DFT results

Calculations on Ni(CH3CH(CH3)NC(CH3)NC(CH3)CH3)(iPr-amd) adsorbed on Ni-terminated δ-Ni2Si(100) (axes b < a < c) (iPr-amd: N,N'-diisopropylacetamidinate) with rev-vdW-DF2 (remark: some starts fell apart, so it may be short-lived) yield a maximum C–N bond distance in the adsorbate of 1.52 Å. Calculations on Zr(CH3NCH2)(N(CH3)2)2Cp adsorbed on Si-terminated ZrSi2(021) (axes c < a < b) with rev-vdW-DF2 yield a maximum C–N bond distance in the adsorbate of 1.48 Å, a maximum Zr–C bond distance in the adsorbate of 2.84 Å and a longest C–C bond in the adsorbed species of 1.42 Å.